* orthorhombic PtMn (space group Pmma): DFT (PBEsol) (remark: not the ground state; without LO-TO splitting) ω_max(Γ) 237 cm⁻¹